First-principles data

Calculations on the gas-phase reaction NbF5(thf) → NbF5 + THF (thf: tetrahydrofuran) with ωB97M(2)//PBE0-D3(BJ) (remark: not checked against measurements) yield an enthalpy of bond dissociation at 298 K of 114.9 kJ/mol.